DFT results

We ran r2SCAN+rVV10 on Li6Hf2O7 (C2/c) (remark: doubtful: it includes the strain energy of another functional's geometry) and found that its enthalpy of formation is -2.92 eV/atom.
We ran PET-MAD-S 1.6 (machine-learned potential) on LiCuIBr (R3m) and found that its enthalpy of formation is -0.96 eV/atom.
We ran PET-OMat-S (machine-learned potential) on V2SnPbH2 (Pmm2) and found that its enthalpy of formation is 0.14 eV/atom.
We ran TPSS on ordered Ta0.4Nb0.6P (C2/m) (remark: doubtful: it includes the strain energy of another functional's geometry) and found that its enthalpy of formation is -0.56 eV/atom.
When ordered MoS0.25Se1.75 (Pm) is calculated with LDA (remark: doubtful: it includes the strain energy of another functional's geometry), the enthalpy of formation is -0.77 eV/atom.
When In3AsSb2 (I-4m2) is calculated with AM05, the enthalpy of formation is -0.12 eV/atom.
When ZrPbSi3Ge5 (P1) is calculated with MS2 (remark: doubtful: it includes the strain energy of another functional's geometry), the enthalpy of formation is 0.21 eV/atom.
When a freestanding sheet of HfSnS2Se2 is calculated with RPBE (remark: doubtful: it includes the strain energy of another functional's geometry), the enthalpy of formation is -0.82 eV/atom.
We ran SevenNet-0 (machine-learned potential) on CuZn2O3 (P3m1) and found that its enthalpy of formation is -1.13 eV/atom.
In experiments on NiTi2 (Fd-3m), the formation enthalpy is -83.68 kJ/mol (298 K). When NiTi2 (Fm-3m) is calculated with r2SCAN (remark: doubtful: it includes the strain energy of another functional's geometry), the enthalpy of formation is 0.07 eV/atom.
When NbRu2Al (Fm-3m) is calculated with r2SCAN, the enthalpy of formation is -0.76 eV/atom.
In experiments on VSi2 (P6422), the formation enthalpy is -125.6 kJ/mol (hexagonal). When C40 vanadium disilicide is calculated with PBEsol, the enthalpy of formation is -0.59 eV/atom.
We ran PBEsol on Rh2Au2CSe (P4mm) (remark: doubtful: it includes the strain energy of another functional's geometry) and found that its enthalpy of formation is 0.70 eV/atom.
When ZnCd5Te6 (P31m) is calculated with PET-OMAD-S (machine-learned potential), the enthalpy of formation is -0.38 eV/atom.
We ran LDA on Li2SbVO6 (R-3) and found that its enthalpy of formation is -2.23 eV/atom.
We ran PET-OMat-S (machine-learned potential) on Pt4AgCuIn2 (P4/mmm) and found that its enthalpy of formation is -0.34 eV/atom.
We ran MACE-MPA-0 (machine-learned potential) on HfSi2N4 (Cc) and found that its enthalpy of formation is -1.15 eV/atom.
When SiO2 (alpha, P3121) is measured, the formation enthalpy is -910.94 kJ/mol (298 K). We ran MACE-MPA-0 (machine-learned potential) on silica (Cmcm) and found that its enthalpy of formation is -2.97 eV/atom.
We ran r2SCAN on Nb3VO8 (Cmmm) and found that its enthalpy of formation is -2.86 eV/atom.
When ordered Al0.5In0.5N (C2/m) is calculated with PET-OMAD-S (machine-learned potential), the enthalpy of formation is -0.42 eV/atom.
When Hf3Sn3N8 (R3) is calculated with PBEsol, the enthalpy of formation is -0.67 eV/atom.
We ran PET-OMat-S (machine-learned potential) on GeZn2PSb (P4mm) and found that its enthalpy of formation is 0.18 eV/atom.
When ZrVRe (Imma) is calculated with PBE (remark: doubtful: it includes the strain energy of another functional's geometry), the enthalpy of formation is -0.36 eV/atom.
We ran LDA on ZnSnO2 (P4mm) (remark: doubtful: it includes the strain energy of another functional's geometry) and found that its enthalpy of formation is -1.23 eV/atom.